rhombohedral Ba2TiTaS6 in R-3m, rhombohedral was studied in r2SCAN, where its rate of change of the band gap with pressure equals -35.0 meV/GPa, its theoretical hydrostatic deformation potential of the gap (dE_g/dlnV) equals 2.09 eV, its theoretical change in the smallest direct energy gap per unit volumetric strain equals 1.38 eV and its bulk modulus equals 59.8 GPa.
cubic Ag7PSe6 in P213, cubic was studied in r2SCAN, where its rate of change of the band gap with pressure equals -8.5 meV/GPa, its theoretical hydrostatic deformation potential of the gap (dE_g/dlnV) equals 0.36 eV, its theoretical change in the smallest direct energy gap per unit volumetric strain equals 0.36 eV and its bulk modulus equals 42.4 GPa.
trigonal TlFeTeO6 in P-31c, trigonal was studied in r2SCAN+U, where its rate of change of the band gap with pressure equals 46.7 meV/GPa, its theoretical hydrostatic deformation potential of the gap (dE_g/dlnV) equals -6.60 eV, its theoretical change in the smallest direct energy gap per unit volumetric strain equals -6.50 eV, its log-log slope of magnetic moment versus volume equals -0.02 and its bulk modulus equals 141 GPa.
triclinic ZrF4·3H2O in P-1, triclinic was studied in r2SCAN+rVV10, where its rate of change of the band gap with pressure equals -30.7 meV/GPa, its theoretical hydrostatic deformation potential of the gap (dE_g/dlnV) equals 0.98 eV, its theoretical change in the smallest direct energy gap per unit volumetric strain equals 0.97 eV and its bulk modulus equals 31.9 GPa.
Within r2SCAN, monoclinic K2Pt(NO2)4Br2 in P21/c, monoclinic is found to have a rate of change of the band gap with pressure of -25.5 meV/GPa, a theoretical hydrostatic deformation potential of the gap (dE_g/dlnV) of 0.47 eV, a theoretical change in the smallest direct energy gap per unit volumetric strain of -0.12 eV and a bulk modulus of 18.5 GPa.
Within r2SCAN, rhombohedral Ba2SrV2O8 in R-3m, rhombohedral is found to have a rate of change of the band gap with pressure of 17.1 meV/GPa, a theoretical hydrostatic deformation potential of the gap (dE_g/dlnV) of -1.37 eV, a theoretical change in the smallest direct energy gap per unit volumetric strain of -1.50 eV and a bulk modulus of 79.8 GPa.
triclinic C3H11N6O3PS2 in P-1, triclinic was studied in r2SCAN+rVV10, where its rate of change of the band gap with pressure equals -54.0 meV/GPa, its theoretical hydrostatic deformation potential of the gap (dE_g/dlnV) equals 0.85 eV, its theoretical change in the smallest direct energy gap per unit volumetric strain equals 0.84 eV and its bulk modulus equals 15.8 GPa.
Within r2SCAN, Ba2CuTaO6 in Fm-3m is found to have a rate of change of the band gap with pressure of 22.6 meV/GPa, a theoretical hydrostatic deformation potential of the gap (dE_g/dlnV) of -3.44 eV, a log-log slope of magnetic moment versus volume of -0.34 and a bulk modulus of 152 GPa.
Within r2SCAN, BiMgO3 in R3 is found to have a rate of change of the band gap with pressure of 11.6 meV/GPa, a theoretical hydrostatic deformation potential of the gap (dE_g/dlnV) of -1.41 eV, a theoretical change in the smallest direct energy gap per unit volumetric strain of -3.43 eV and a bulk modulus of 122 GPa.
orthorhombic Ba4FeTa10O30 in Imm2, orthorhombic was studied in r2SCAN+U, where its rate of change of the band gap with pressure equals -7.7 meV/GPa, its theoretical hydrostatic deformation potential of the gap (dE_g/dlnV) equals 1.31 eV, its log-log slope of magnetic moment versus volume equals -0.03 and its bulk modulus equals 169 GPa.
Within r2SCAN+U, hexagonal Zn2Co3O8 in P63mc, hexagonal is found to have a rate of change of the band gap with pressure of -12.1 meV/GPa, a theoretical hydrostatic deformation potential of the gap (dE_g/dlnV) of 2.11 eV, a theoretical change in the smallest direct energy gap per unit volumetric strain of 1.77 eV, a log-log slope of magnetic moment versus volume of 0.76 and a bulk modulus of 175 GPa.
tetragonal Rb2CaYbBi2 in P-4m2, tetragonal was studied in r2SCAN+rVV10, where its rate of change of the band gap with pressure equals 57.2 meV/GPa, its theoretical hydrostatic deformation potential of the gap (dE_g/dlnV) equals -1.08 eV, its theoretical change in the smallest direct energy gap per unit volumetric strain equals -1.14 eV and its bulk modulus equals 18.8 GPa.
Within r2SCAN, monoclinic SrSb2B4O12 in C2/c, monoclinic is found to have a rate of change of the band gap with pressure of 78.8 meV/GPa, a theoretical hydrostatic deformation potential of the gap (dE_g/dlnV) of -6.23 eV and a bulk modulus of 79.2 GPa.
monoclinic FeCrO4F in C2/c, monoclinic was studied in r2SCAN+U, where its rate of change of the band gap with pressure equals 13.0 meV/GPa, its theoretical hydrostatic deformation potential of the gap (dE_g/dlnV) equals -0.38 eV, its theoretical change in the smallest direct energy gap per unit volumetric strain equals -1.45 eV, its log-log slope of magnetic moment versus volume equals 0.05 and its bulk modulus equals 29.5 GPa.
monoclinic C6H21Cl3N2 in P21, monoclinic was studied in r2SCAN+rVV10, where its rate of change of the band gap with pressure equals 184 meV/GPa, its theoretical hydrostatic deformation potential of the gap (dE_g/dlnV) equals -2.14 eV, its theoretical change in the smallest direct energy gap per unit volumetric strain equals -2.20 eV and its bulk modulus equals 11.6 GPa.
triclinic YPSe2S2 in P-1, triclinic was studied in r2SCAN+rVV10, where its rate of change of the band gap with pressure equals -64.9 meV/GPa, its theoretical hydrostatic deformation potential of the gap (dE_g/dlnV) equals 1.36 eV, its theoretical change in the smallest direct energy gap per unit volumetric strain equals 1.10 eV and its bulk modulus equals 21.0 GPa.
BaZn2V2O8 in P-3 was studied in r2SCAN, where its rate of change of the band gap with pressure equals 5.1 meV/GPa, its theoretical hydrostatic deformation potential of the gap (dE_g/dlnV) equals -0.37 eV, its theoretical change in the smallest direct energy gap per unit volumetric strain equals -0.30 eV and its bulk modulus equals 72.4 GPa.
rhombohedral Ca3FeRhO6 in R-3c, rhombohedral was studied in r2SCAN+U, where its rate of change of the band gap with pressure equals 3.2 meV/GPa, its theoretical hydrostatic deformation potential of the gap (dE_g/dlnV) equals -0.43 eV, its theoretical change in the smallest direct energy gap per unit volumetric strain equals -0.43 eV, its log-log slope of magnetic moment versus volume equals 0.04 and its bulk modulus equals 136 GPa.
monoclinic Ca4ZnFe3Si8O24 in P2, monoclinic was studied in r2SCAN+U, where its rate of change of the band gap with pressure equals 11.4 meV/GPa, its theoretical hydrostatic deformation potential of the gap (dE_g/dlnV) equals -1.28 eV, its log-log slope of magnetic moment versus volume equals 0.01 and its bulk modulus equals 112 GPa.
SrGa2Te4 in I422 was studied in r2SCAN+rVV10, where its rate of change of the band gap with pressure equals -108 meV/GPa, its theoretical hydrostatic deformation potential of the gap (dE_g/dlnV) equals 3.10 eV, its theoretical change in the smallest direct energy gap per unit volumetric strain equals 1.27 eV and its bulk modulus equals 28.8 GPa.
Within r2SCAN, monoclinic Pb3CuGe5O14 in C2/c, monoclinic is found to have a rate of change of the band gap with pressure of 7.4 meV/GPa, a theoretical hydrostatic deformation potential of the gap (dE_g/dlnV) of -0.58 eV, a theoretical change in the smallest direct energy gap per unit volumetric strain of -0.65 eV and a bulk modulus of 78.1 GPa.
tetragonal Cs3Sn2Br7 in I4/mmm, tetragonal was studied in r2SCAN+rVV10, where its rate of change of the band gap with pressure equals -145 meV/GPa, its theoretical hydrostatic deformation potential of the gap (dE_g/dlnV) equals 2.71 eV, its theoretical change in the smallest direct energy gap per unit volumetric strain equals 2.71 eV and its bulk modulus equals 18.7 GPa.
Within r2SCAN+rVV10, triclinic (N2H6)(C2O2N8) in P-1, triclinic is found to have a rate of change of the band gap with pressure of -122 meV/GPa, a theoretical hydrostatic deformation potential of the gap (dE_g/dlnV) of 2.39 eV, a theoretical change in the smallest direct energy gap per unit volumetric strain of 2.15 eV and a bulk modulus of 19.5 GPa.
Within r2SCAN+rVV10, rhombohedral Bi5Al3Cl12 in R-3c, rhombohedral is found to have a rate of change of the band gap with pressure of -18.5 meV/GPa, a theoretical hydrostatic deformation potential of the gap (dE_g/dlnV) of 0.37 eV, a theoretical change in the smallest direct energy gap per unit volumetric strain of -0.06 eV and a bulk modulus of 20.1 GPa.